Crystal  Symmetry  Functional  Result
NaLi2AgSr2S4  Cm  r²SCAN  average bond length from Li to its 4 closest atoms 2.630 Å; average bond length from Ag to its 4 closest atoms 2.610 Å
HgLi2SiSe3Te  Cm, No. 8  r²SCAN  average bond length from Li to its 4 closest atoms 2.581 Å
Pd3LiNaO4  Imm2, No. 44  HSE06  average bond length from Li to its 4 closest atoms 2.108 Å